{"formula": "15R-ZnS", "sg": "R3m", "xc": "HISS+SOC", "calculated band gap [eV]": 3.95, "measured": "ZnS (β, F-43m): band gap 3.6 eV (0 K)"}